Computed values

[RPBE//rev-vdW-DF2] F-transfer step from adsorbed MoO₂F₂ to the Mo(321) surface, MoO₂F₂* → MoO₂F* + F* (remark: this method puts whole depositions too far uphill): reaction energy with each species adsorbed separately = -0.91 eV
[rev-vdW-DF2] atomic I adsorbed on Si-terminated MnP-type RhSi(011) (axes b < a < c) (remark: this method missed its lab check on binding energies): ΔG of adsorption at 200 °C and a pressure of 10 Pa, harmonic adsorbate model = -1.58 eV, ΔG of adsorption at 300 °C and a pressure of 10 Pa, harmonic adsorbate model = -1.38 eV, ΔG of adsorption at 400 °C and a pressure of 10 Pa, harmonic adsorbate model = -1.17 eV
[optB88-vdW//rev-vdW-DF2] ligand detachment step Ru(CH₃C(O)CHC(CH₂)O)(CH3COCHCOCH3)* → Ru(CH3COCHCOCH3)* + CH₃C(O)CHC(CH₂)O* on Ru(101̄1), acac: acetylacetonate (remark: the same calculation in rev-vdW-DF2 missed its lab check): activation energy (E_a) relative to the adsorbed reactant state = 1.46 eV
[harmonic transition-state theory on RPBE//rev-vdW-DF2] H-transfer step from adsorbed CH₃NH₂ to the Ir(111) surface, CH₃NH₂* → CH₃NH* + H*: log10(k_f/s⁻¹) at 200 °C = 1.7, log10(k_f/s⁻¹) at 300 °C = 3.7, log10(k_f/s⁻¹) at 400 °C = 5.1, lg(k_rev/s⁻¹) at 300 °C, site-normalised, unit coverages = 6.6, log₁₀ of the surface reaction probability per collision from the gas phase at 300 °C = -7.5
[LAK] a stack of amorphous SiO2 between Mo(110) electrodes with 1.8 more O per nm², interface 1 (remark: one small model of the interface; the same calculation in HSE06 failed its lab check on electron barriers): p-type Schottky barrier height (Fermi level to oxide VBM) = 3.76 eV
[optB88-vdW//rev-vdW-DF2] breakdown of Al(CH₃)₂F already adsorbed on Al/Ir-terminated IrAl(110) into Al(CH₃)F* and CH₃* (remark: the same calculation in rev-vdW-DF2 missed its lab check): activation energy (E_a) relative to the adsorbed reactant state = 0.28 eV, E_TS relative to the gas-phase reactant = -1.73 eV
[DFT-r2SCAN] gold [Fm3̄m], free-standing (110) slab, 0.44 nm thick,, thickness of 3 atomic planes: density of states at the Fermi level = 0.320 states/(eV atom)
[r²SCAN with semicore states] amorphous InGaZnO₄ generated with a cooling rate of 270 K/ps, O atom (bonded to 1 In, 1 Ga and 1 Zn at 1.84 to 2.07 Å), non-defective cell, melt-quench realization 2 (remark: such values missed their lab check; a learned potential made the glass): ¹⁷O C_Q = 3.21 MHz